[r2SCAN] Ag2F4Zn [I4/mmm, no. 139]: computed smallest valence-to-conduction band gap at the same k-point = 1.852 eV
[HSE06] GeS2 [P21/c], on the lattice of SiS2: computed smallest valence-to-conduction band gap at the same k-point = 3.404 eV